Calculated properties

Task: estimate the TASK result for an O vacancy with added 2 H near the interface of amorphous HfO2 on amorphous SiO2 (model 2) (1.0 Å into the amorphous HfO2 from interface 1) (remark: one site in one model; a metastable level in HSE06; the passivant doesn't stay bonded at the defect; the same calculation in HSE06 missed its lab check).
Answer: trap energy ET − EV for the +3/+2 transition, with respect to the a-HfO2 valence band 1.03 eV

Q: What does LAK on r²SCAN geometries give for a Zn atom (bonded to 4 O; 3.73 Å from the defect) at an O vacancy with two H 2.1 and 4.1 Å away (charge +2; as one H on metal and a hydroxyl; the missing O was bonded to 1 In and 2 Ga; the metals nearest to the vacant site are Ga at 2.4 Å, In at 2.5 Å, Ga at 2.6 Å, In at 3.2 Å and In at 3.3 Å) in amorphous In-Ga-Zn oxide (In:Ga:Zn = 3:2:1) (remark: such values missed their lab check; a learned potential made the glass)?
A: The C_Q (e²qQ/h) of ⁶⁷Zn is -20.0 MHz.

Task: estimate the RPBE//r²SCAN+rVV10 result for the reaction Zr* + 4 F* + 4 CF3COOH(g) → Zr vacancy + Zr(CF3COO)4(g) + 4 HF(g) at a top Zr atom (originally bonded to 6 F; already out on the surface, 6.4 Å from its lattice site) on fluorinated monoclinic ZrO2(-111), with 18.0 F per nm² (in a rebuilt form of the surface, 1.33 nm² cell) (remark: r2SCAN+rVV10 missed its lab check on which materials etch; the surface has many rebuilt forms, and lower ones may exist; the surface is metastable, as it has a lower form).
Answer: ΔE_rxn per atom removed (overall reaction) 2.75 eV

Q: What does HSE give for V_O near the SiO2/4H-SiC(1-100) interface (4.4 Å into the amorphous SiO2 from interface 1, at a site bonded to 2 Si) (remark: one site in one model; a metastable level; this method missed its lab check)?
A: The vertical transition level for charge +2 to +1 above the VBM of 4H-SiC is 3.21 eV, the energy gained by relaxing the defect in charge state +1 from the geometry of charge state +2 is 2.02 eV, the vertical transition level for charge +1 to +2 above the VBM of 4H-SiC is -0.03 eV, the energy gained by relaxing the defect in charge state +2 from the geometry of charge state +1 is 1.22 eV and the mass-weighted structural difference between the equilibrium geometries in charge states +2 and +1 is 2.7 amu^½ Å.

Task: estimate the PBE0-D3(BJ)/SMD//B3LYP-D4 result for H3PO4(aq) + Sn(OH)3(NHSnF3)(aq) → SnF3(OP(O)(OH)2)(aq) + Sn(OH)3(NH2)(aq) (undissociated molecules at 1 mol/L in pure water, no explicit solvent) (remark: checked against only a few measurements).
Answer: ΔG of reaction (25 °C) 13.0 kJ mol⁻¹

Q: What does PBEsol ΔSCF on r²SCAN+rVV10 geometries give for a surface Ga atom (bonded to H and 3 O; level with the adsorbate-free surface's top heavy atom) beside reacted trisilylamine (split into H8NSi3 (on Ga and O) and H (on Ga)) on beta-Ga2O3 (010) (clean surface) (coverage 0.73 per nm²) (remark: its lab check passed, but had no case like this; the surface is metastable, as it has a lower form; its calibration, in a metal, may not carry over; other products may be lower)?
A: The BE(Ga 2p3/2) relative to E_vac of the surface prior to adsorption (single-line experimental calibration) is 1123.07 eV.

Q: What does r²SCAN give for indium on the gallium site adjacent to boron on the gallium site (In_Ga–B_Ga) in wurtzite gallium nitride (P63mc) (charge 0, C1 symmetry, local vibrational mode: the highest of 7 found about its light atoms) (remark: the defect has a further local mode, which wasn't calculated; may lie within the host's longitudinal optical band)?
A: The isotopic shift Δν in the harmonic approximation (¹⁰B relative to ¹¹B at the B atom of the defect) is 19.9 cm-1.

Q: What does r²SCAN give for the silver interstitial (Ag_i) in cuprous oxide (Pn-3m) (remark: the spin is unsure; a lower state may be missing)?
A: The number of unpaired electrons in the +1 charge state is 0.0 and the number of unpaired electrons in the 0 charge state is 1.

Q: What does rev-vdW-DF2//r²SCAN+rVV10 give for the ligand transfer Cl* + Sn(acac)2 → acac* + SnCl(acac), which hands acac to a top Zn atom (originally bonded to 4 Cl) on (100) face of ZnCl2 in the δ phase (1.82 nm² cell) (remark: not checked against measurements)?
A: The ΔE_ads before reaction (negative if bound) is -0.57 eV, the energy of the adsorbed product state with respect to the separated reactants is 0.48 eV and the ΔE_rxn (separated reactants → separated products, lowest-energy surface configuration found) is -0.08 eV.

Task: estimate the r²SCAN result for strontium-doped tetragonal ZrO2 (P42/nmc), 3.12% of cation sites, with O vacancies on 1.56% (compensating) plus 1.56% (uncompensated) of O sites (stress-free, one quasi-random Zr31SrO62 cell) (remark: not checked against measurements).
Answer: average ion-clamped dielectric constant ε∞ 5.19

Task: estimate the r²SCAN+rVV10 result for a surface In atom (bonded to 4 O; 1.2 Å below the adsorbate-free surface's top heavy atom) beside the adsorbed product of the step O-H* + O-ZnEt* → (O)2Zn* + C2H6 (earlier: ZnEt2 binds at O-H and loses Et as C2H6) on amorphous InGaZnO4 with 6.9 OH per nm² (coverage 0.86 per nm²) (remark: one small patch, and a learned potential made the glass; the surface is metastable, as it has a lower form; the product may have lower forms).
Answer: In-O bond length (min) 2.04 Å and longest In–O bond 2.20 Å

Q: What does r²SCAN give for an O atom (bonded to 2 Ga and 2 Zn; 3.99 Å from the defect) at interstitial H (charge +1; as a hydroxyl; nearest metals Ga at 2.4 Å, Ga at 2.5 Å, Ga at 2.9 Å, Ga at 3.0 Å and Ga at 3.0 Å) in amorphous Ga-Zn mixed oxide with a molar Ga-to-Zn ratio of 5:1 (remark: such values missed their lab check; a learned potential made the glass; the sign means little, as η is near 1)?
A: The ¹⁷O quadrupole coupling constant (C_Q) is -1.79 MHz and the EFG asymmetry parameter η is 0.93.

Task: estimate the LAK on r²SCAN geometries result for an O atom (bonded to 1 In and 3 Zn; 3.26 Å from the defect) at an O vacancy holding two H (charge +2; as one H on metal and a hydroxyl; the missing O was bonded to 4 Zn; nearest metals Zn at 1.9 Å, Zn at 2.0 Å, Zn at 2.2 Å, Zn at 2.4 Å and Zn at 2.7 Å) in amorphous In-Zn mixed oxide with a molar In-to-Zn ratio of 1:5 (remark: such values missed their lab check; a learned potential made the glass).
Answer: ¹⁷O quadrupole coupling constant (C_Q) 2.08 MHz

Q: What does harmonic transition-state theory on optB88-vdW//rev-vdW-DF2 give for CH3NCH* → CH3NC* + H* on Ni(111) (remark: the same calculation in rev-vdW-DF2 missed its lab check on barriers)?
A: The base-10 logarithm of the forward reaction rate constant in s⁻¹ at 200 °C is 6.6, the base-10 logarithm of the forward reaction rate constant in s⁻¹ at 300 °C is 7.9, the base-10 logarithm of the forward reaction rate constant in s⁻¹ at 400 °C is 8.8 and the log10(k_rev/s⁻¹) at 300 °C, per site at unit coverages is 3.6.

Task: estimate the ωB97M-V/SMD//B3LYP-D4 with no outer waters result for the aqueous conversion of [TeO2(H3SiO4)(OH)3]²⁻ (octahedral, singlet, ligand bound by 1 O, protonated at O ×3) to [TeO3(H3SiO4)(OH)]²⁻ (trigonal bipyramidal, singlet, ligand bound by 1 O, protonated at O ×3) (balanced by liquid water; ligand, in any protonation state: silicate) (remark: not checked against measurements).
Answer: standard Gibbs free energy change at 25 °C 8.1 kJ mol⁻¹

Task: estimate the HSE06 + transition-state theory with r²SCAN prefactors result for interstitial H in non-crystalline Ga-Zn oxide of metal ratio Ga:Zn = 1:5 (150-atom sample no. 7) (remark: a learned potential made the glass; the activation energy is too high, to judge by measurements).
Answer: log10 of the diffusion pre-exponential factor D0 in cm²/s, charge state +1, 100 to 400 °C -0.9